Simulation summary

rhombohedral MoWSSe3 (R3m, #160), substitutional fluorine impurity at the sulfur site (FS), 1 in 4; HSE06+D3(BJ) (remark: doubtful); net spin moment of the cell: 1 μB; largest spin moment on one atom: 0.438 μB
trigonal Sn2Sc6O(0001) slab (P-3m1, #164), 10.2 Å film; DFT (PBEsol); surface energy: 1.37 J/m2
cubic ZnCoY2 (Fm-3m, #225), neutral zinc-on-yttrium antisite (ZnY), 32-atom cell; EV93; density of states within about 0.4 eV of the Fermi level: 0.697 states/eV per atom; spin polarisation near the Fermi level: -3.28 %; net spin moment of the cell: 3.733 μB; largest spin moment on one atom: 1.262 μB
orthorhombic Al2Au3 (Pnma, #62); HSEsol; calculated band gap: 0.00 eV
monoclinic VTa2O6(010) slab (C2/m, #12), 5.6 Å film; hybrid DFT (HSE06) (remark: doubtful: two programs disagree under PBEsol); net moment: 0.33 μB/atom
ordered Mg2Si0.25Sn0.75, film with its surfaces parallel to the (111) planes, about 12 Å thick; hybrid DFT (HSE06); calculated band gap: 0.67 eV
hexagonal Ni3Ta (P63/mmc, #194), substitutional vanadium impurity at the tantalum site, 1 in 6; GAM; density of states within about 0.4 eV of the Fermi level: 0.723 states/eV per atom
tetragonal Mo13Nb2Ta (P4/mmm, #123); MACE-MPA-0 (machine-learned potential); energy of formation: -0.07 eV/atom
hexagonal ZnSe, substitutional iron impurity at the zinc site (FeZn), 25% Fe; PBEsol+DMFT; largest lasting moment of a d shell in the paramagnet: 3.817 μB; largest instantaneous moment of a d shell: 3.845 μB
tetragonal IrTa8 (I4/mmm, #139), neutral iridium-on-tantalum antisite (IrTa) (14-fold site), 27-atom cell, Ta-rich; DFT (PBEsol); defect formation energy: 1.00 eV
Sc3GaO (Cmcm), (110) surface, 6.4 Å film; DFT (r2SCAN); density of states within about 0.2 eV of the Fermi level: 0.949 states/eV per atom
LaY2Ni4Zn2 (C2/m), (010) surface, 8.2 Å film; DFT (r2SCAN); surface energy: 1.42 J/m2